- Au2AgSn (P-6m2), (11-20) surface, 4.2 Å film: optB88-vdW (remark: doubtful: it includes the strain energy of another functional's geometry) E<sub>surf</sub> 0.8 J/m^2
- rhombohedral WS<sub>2</sub>, two-dimensional crystal, number of layers: 1: DFT (LDA) electron affinity 4.0 eV
- Ta<sub>2</sub>Ti<sub>2</sub>P<sub>3</sub>N (I4/mmm): DFT-PBE (remark: doubtful: it includes the strain energy of another functional's geometry) enthalpy of formation -0.8 eV per atom
- (1 0 0)-oriented HfTiO<sub>4</sub> surface (C2/m), 12.2 Å thick film: B3LYP calculated electronic band gap 4.0 eV [expt.: HfTiO4 (orthorhombic, Pbcn): optical gap = 3.42 eV (film, annealed, indirect allowed transition, XPS Hf:Ti 0.38:0.62, optical absorption)]
- LaTh<sub>2</sub>Ir<sub>3</sub>Cd<sub>3</sub> (Amm2): optB88-vdW (remark: doubtful: it includes the strain energy of another functional's geometry) mixing energy relative to ThIrCd and LaIrCd in the P-62m structure -10.82 meV/atom
- Mg<sub>5</sub>ZnO<sub>6</sub> (C2/m), neutral Mg vacancy (site 1 of 3), 24-atom supercell, elemental reference states: MACE-MPA-0 (machine-learned potential) defect formation enthalpy ΔH<sub>f</sub> 7.1 eV
- NbN (P-3m1), N-site Cl, site fraction 1/18: DFT-r2SCAN substitution energy 3.3 eV
- (1 0 0)-oriented MgZnO<sub>2</sub> surface (Pmn2<sub>1</sub>), 9.8 Å thick film: r²SCAN+D3(BJ) electron affinity 3.3 eV
- Sb<sub>4</sub>SeS<sub>5</sub>, two-dimensional crystal: PBEsol+D3(BJ) (remark: doubtful) VBM depth below vacuum 5.7 eV
- (0 1 0)-oriented TiNbGe<sub>4</sub> surface (Amm2), 3.7 Å thick film: DFT-PBE DOS within ~0.2 eV of E<sub>F</sub> 0.734 states/eV per atom
- Mg3ZnO4 (P-43m): rigid-ion Morse (force field) bulk modulus K 128 GPa
- NaCu<sub>7</sub>O<sub>4</sub> (C2/m), O-site Cl (4-fold site), site fraction 1/8: PBE+rVV10L (remark: doubtful: the moment doesn't fit the electron count, so bands are partly filled on this k-mesh) calculated widest band gap in the vicinity of the Fermi level 0.431 eV, calculated energy gap between occupied and unoccupied states 0.000 eV
- WMoSe<sub>2</sub>Te<sub>2</sub> (Pm), two-dimensional crystal, 2 layers thick: optB88-vdW (remark: doubtful) VBM depth below vacuum 5.1 eV
- IrCoSi4 (P4/mmm), (101) surface, 6.4 Å film: DFT-PBE DOS within ~0.2 eV of E<sub>F</sub> 0.486 states/eV per atom
- B2 ScRh (Pm-3m), neutral Rh-on-Sc antisite, Rh-rich limit, 32-atom supercell: DFT-r2SCAN defect formation enthalpy ΔH<sub>f</sub> 0.2 eV
- (0 1 0)-oriented HfTiGe<sub>2</sub> surface (Amm2), 7.6 Å thick film: DFT-PBEsol E<sub>surf</sub> 1.8 J/m^2
- Li<sub>2</sub>MnFeV<sub>2</sub>O<sub>8</sub> (C2/m), neutral O vacancy (next to 1 Fe, 1 Li and 1 V), simulation box of 42 atoms: DFT-PBEsol average outward relaxation of the first-neighbor shell around the defect 0.018 Å, maximum displacement of a host atom from its unrelaxed position 0.135 Å
- Ta<sub>4</sub>CN<sub>2</sub> (I4/mmm), N-site O, dopant: O, 10%: DFT-PBE DOS within ~0.4 eV of E<sub>F</sub> 0.421 states/eV per atom
- BaMnGe (P4/nmm), (100) surface, 3.9 Å film: DFT (LDA) (remark: doubtful: this method may have relaxed the cell to another structure than the given one) E<sub>surf</sub> 1.0 J/m^2
- Mg<sub>2</sub>SSe (Cm), neutral Se-on-S antisite (site 1 of 3), 36-atom supercell, elemental reference states: revPBE+D3(BJ) (remark: doubtful: it includes the strain energy of another functional's geometry) defect formation enthalpy ΔH<sub>f</sub> 0.6 eV
- zinc-blende ZnS, neutral Zn vacancy, S-rich limit, 32-atom supercell: DFT-r2SCAN (remark: doubtful: it includes the strain energy of another functional's geometry) defect formation enthalpy ΔH<sub>f</sub> 2.5 eV
- VPBr (P6<sub>3</sub>mc), two-dimensional crystal, number of layers: 1: r²SCAN+rVV10 total magnetic moment per atom 0.2 μB/atom
- (10-10)-oriented B4 ZnO surface, 11.4 Å thick film: PBE+D4 calculated electronic band gap 0.9 eV [expt.: bulk ZnO (P63mc): band gap = 3.2 eV (bulk)]
- Li<sub>2</sub>TaNbO<sub>6</sub> (C2): LAK harmonic mean of the directional hole effective masses 1.610 mₑ
- (0001)-oriented D019 Fe<sub>3</sub>Ga surface, 8.2 Å thick film: PW91 total magnetic moment per atom 1.7 μB/atom
- C15 YRh<sub>2</sub>, neutral Y vacancy, Rh-rich limit, 24-atom supercell: DFT-PBE (remark: doubtful: it includes the strain energy of another functional's geometry) defect formation enthalpy ΔH<sub>f</sub> 0.5 eV
- Cr<sub>2</sub>WMoN<sub>4</sub> (P3m1), Mo-site Ti, site fraction 1/4: DFT-PBE DOS within ~0.4 eV of E<sub>F</sub> 0.579 states/eV per atom
- TiVMnFe (P4mm): SevenNet-l3i5 (machine-learned potential) Voigt–Reuss–Hill shear modulus 37.36 GPa, VRH Young's modulus 105.1 GPa, elastic stiffness c11 273.3 GPa, elastic stiffness c12 153.2 GPa, elastic stiffness c13 135.6 GPa, elastic stiffness c33 299.2 GPa
- As<sub>2</sub>Si<sub>3</sub>O<sub>9</sub> (P6<sub>3</sub>/m), two-dimensional crystal, number of layers: 1: PET-OMAD-S+D3(BJ) (machine-learned potential) cleavage energy E<sub>cl</sub> 0.6 J/m^2
- α-TiCl<sub>3</sub>, two-dimensional crystal, number of layers: 1: rev-vdW-DF2 enthalpy of formation -1.7 eV per atom
- (0 0 1)-oriented pyrite-type HAlO<sub>2</sub> surface, 9.5 Å thick film: HSE06@PBE VBM depth below vacuum 8.3 eV
- (0 0 1)-oriented GeSi<sub>3</sub> surface (C2/m), 13.4 Å layer with hydrogen surface passivation: DFT-r2SCAN electron affinity 3.7 eV